PdNiSi2 (Pmm2), -2.25% uniaxial strain along [001], other dimensions held by DFT (r2SCAN) => density of states within about 0.4 eV of the Fermi level 0.249 states/eV per atom
AuCuSn2 (Imm2) by DFT-PBEsol => density of states within about 0.4 eV of the Fermi level 0.348 states/eV per atom